Simulation summary

compound & symmetry & functional & hole mass (harmonic mean over directions) [m_e] \\
\hline
BeCd$_2$Se$_3$ (beryllium cadmium selenide) & No. 156 & LDA & 0.240 \\